First-principles data

compound, symmetry, case, functional, remark, result
Pt₂Ti₂Sr, I4/mmm, on the lattice of SrZr2Pt2, DFT (PBEsol), -, calculated E_gap 0.00 eV
Ca2Pt3Ag, R-3m, -, PET-OMAD-S (machine-learned potential), -, bulk elastic modulus 123 GPa
MgAu2ZnAl, P3m1, -, r2SCAN-L, -, mean atomic volume 18.2 Å³/atom
Ni5InTe, P4/mmm, -, r2SCAN meta-GGA, -, lattice constant a 3.731 angstrom; unit-cell edge length c 7.026 angstrom; theoretical density 9.101 g cm⁻³; average nearest-neighbor distance ⟨dNN⟩ 2.543 angstrom
YGaK₂O₄, P2/m, -, DFT-LDA, -, calculated E_gap 2.67 eV
Ni₄AlCa, F4̄3m, -, PET-OMat-S (machine-learned potential), without LO-TO splitting, maximum zone-center phonon frequency (no LO-TO splitting) 321 cm^-1
Zn₆Te₅S, Cm, +2% biaxial strain in the (001) plane, rVV10, -, mean atomic volume 28.4 Å³/atom
ordered Zn₁.₅Cd₀.₅BiPN₄, P1, -, DFT (PBEsol), -, bulk elastic modulus 141 GPa
ScPtNiZn, I-4m2, -, r2SCAN meta-GGA, -, theoretical density 10.36 g cm⁻³; average nearest-neighbor distance ⟨dNN⟩ 2.704 angstrom; lattice constant a 4.014 angstrom; unit-cell edge length c 7.248 angstrom; average distance from the Ni site to its 12 nearest neighbors 2.749 angstrom
Y2PtPd, Fm-3m, -, optB88-vdW, -, density of electronic states g(E) within roughly 0.2 eV on either side of the Fermi level 0.584 states/eV per atom; Fermi velocity averaged over the Fermi surface 6.483 10⁵ m/s
RbHI₂, I4/mcm, -, EV93, -, CBM effective mass 0.81 m₀
AuNa₃O, Pm3̄m, -, PBEsol+D3(BJ), -, orientationally averaged effective hole mass (harmonic average) 0.562 m₀
BaPbLu4O8, Amm2, -, DFT (PBEsol), -, E_form -3.06 eV/atom
ordered Ta₁.₅Nb₀.₅N, P3m1, -, DFT (PBEsol), -, bulk elastic modulus 276 GPa
InCuSSe, I2₁2₁2₁, -2.25% uniaxial strain along [001], DFT-LDA, -, lowest optical phonon frequency at Γ (imaginary shown as negative) 61.71 cm^-1
GeSi2, P-3m1, at 1 GPa, r2SCAN meta-GGA, -, lattice constant a 3.881 angstrom; unit-cell edge length c 9.500 angstrom; theoretical density 3.451 g cm⁻³; average nearest-neighbor distance ⟨dNN⟩ 2.361 angstrom; d_min(Ge–first shell) 2.382 angstrom; distance from Ge to its farthest first-shell neighbor 2.397 angstrom
Mo₄WTa, Cmmm, -, vdW-DF2, -, density of electronic states g(E) within roughly 0.2 eV on either side of the Fermi level 0.515 states/eV per atom
Cd₆S₅Te, Cm, -, GW (G0W0@PBE), -, calculated direct band gap 1.077 eV
PdBaTe, F4̄3m, -, DFT-LDA, -, CBM effective mass 0.06 m₀
BaCsCO₃F, P6̄m2, -, PBE0, -, calculated E_gap 6.66 eV
AuLiH₂, R3̄m, "+3% uniaxial strain along [0001], other dimensions held", WC, -, calculated direct band gap 0.366 eV
Ge5Si3, Cm, -2% biaxial strain in the (010) plane, PET-OMat-S (machine-learned potential), -, E_strained − E_unstrained 9.252 meV atom⁻¹; mean in-plane stress σ∥ (positive = tensile) -3.337 GPa
15R-SiC, -, +0.8% biaxial strain in the (11-20) plane, vdW-DF-C09, -, E_strained − E_unstrained 2.297 meV atom⁻¹; mean in-plane stress σ∥ (positive = tensile) 4.278 GPa
ordered La₃Zn₂Al₀.₅In₀.₅, I4/mmm, -, DFT (PBEsol), -, density of electronic states g(E) within roughly 0.4 eV on either side of the Fermi level 0.912 states/eV per atom; Hill shear modulus 25.05 GPa; VRH-averaged elastic modulus E 64.85 GPa; elastic stiffness constant C11 97.20 GPa; elastic stiffness constant C12 14.57 GPa; elastic stiffness constant C13 45.20 GPa
In5AlP3As3, P3m1, -, r2SCAN meta-GGA, -, lattice constant a 4.196 angstrom; unit-cell edge length c 20.57 angstrom; theoretical density 4.865 g cm⁻³; average nearest-neighbor distance ⟨dNN⟩ 2.544 angstrom
ordered Cd₀.₅Hg₀.₅C₂N₂S₂, I4̄, -, r2SCAN+D3(BJ)-ATM, doubtful: it includes the strain energy of another functional's geometry, E_form 0.09 eV/atom
AlBP₂, P4̄m2, -0.5% uniaxial strain along [110], DFT (PBEsol), -, mean atomic volume 15.6 Å³/atom
AgCuSc₂, P4/mmm, -, vdW-DF-cx, doubtful, density of electronic states g(E) within roughly 0.2 eV on either side of the Fermi level 0.751 states/eV per atom; Fermi velocity averaged over the Fermi surface 3.656 10⁵ m/s
WC-type ZrS, -, -, GFN1-xTB (tight binding), -, density of electronic states g(E) within roughly 0.4 eV on either side of the Fermi level 2.311 states/eV per atom
B2 AlRu, Pm3̄m, +0.75% biaxial strain in the (110) plane, HSE06 hybrid DFT, -, density of electronic states g(E) within roughly 0.2 eV on either side of the Fermi level 0.630 states/eV per atom; Fermi velocity averaged over the Fermi surface 6.706 10⁵ m/s; E_strained − E_unstrained 1.978 meV atom⁻¹; mean in-plane stress σ∥ (positive = tensile) 3.125 GPa
delafossite CoPdO₂, R3̄m, "+2.4% biaxial strain in the (0001) plane, other dimensions held", r2SCAN+SOC, -, density of electronic states g(E) within roughly 0.2 eV on either side of the Fermi level 0.138 states/eV per atom; E_strained − E_unstrained 16.52 meV atom⁻¹; mean in-plane stress σ∥ (positive = tensile) 10.20 GPa
VNbCa₃O₈, Cm, -, r2SCAN+D3(BJ), -, E_form -3.11 eV/atom